Simulation summary

Calculations on Cr₃Co₆InGa₂ [No. 71] with PBEsol yield an energy of formation of -0.01 eV per atom.